Computed values

We ran RPBE on rescaled rev-vdW-DF2 geometries on Co/Si-terminated CoSi(100) with one Si atom in the outermost plane replaced by Nb (remark: the same calculation in rev-vdW-DF2 missed its lab check on pure metals) and found that its segregation energy relative to the equivalent site 4.4 Å below the surface (negative if this site is favored) is -0.37 eV. We ran hybrid DFT (HSE06) on the Se–vacancy pair moving on the Si sublattice in 4H-SiC (path: the lowest for long-range travel within one plane, charge -2) (remark: a rival form or path lies close; not checked against measurements) and found that its pressure derivative of the migration barrier, dE_m/dP is 2.9 Å^3, its dE_m/dε for in-plane biaxial strain, (001) plane (ε > 0 in tension) is -93 meV/%, its lowest (signed) strain coefficient of the migration energy among orientations, under uniaxial tension along [100] is -87 meV/% and its (∂Em/∂ε)_max over orientations, uniaxial stress along [100], tension positive is 64 meV/%. When the decomposition of the BO adsorbate to B and O adatoms on ruthenium (101̄5) is calculated with optB88-vdW//rev-vdW-DF2 (remark: the same calculation in rev-vdW-DF2 missed its lab check; the barrier may be too low, as DFT didn't follow the whole path), the energy barrier for the surface reaction from the adsorbed initial state is 1.65 eV. When a-SiO₂/a-InGaZnO₄ interface with a nearby oxygen vacancy (distance to interface 2 = 5.6 Å, in a-SiO₂, Si coordination number 2) is calculated with TASK (remark: one site in one model; not converged with the cell's size; the same calculation in HSE06 missed its lab check), the trap energy ET − EV for the +2/0 transition, with respect to the a-InGaZnO₄ valence band is 1.41 eV.